Calculated properties

compound & space group & method & result \\
\hline
Pd$_8$AgSb$_2$ & Immm, #71 & r2SCAN & L* value 82; a* coordinate in CIELAB color space 0.00; b* value 5; C* value in CIELAB color space 5 \\
Pu2Ti2O5Se2 & I4/mmm & r2SCAN & Pu-6d N(E$_F$) per eV per Pu atom 0.029; Pu-5f N(E$_F$) per eV per Pu atom 0.21; Ti-3d N(E$_F$) per eV per Ti atom 0.10; O-2p N(E$_F$) per eV per O atom 0.003; Se-4p N(E$_F$) per eV per Se atom 0.030 \\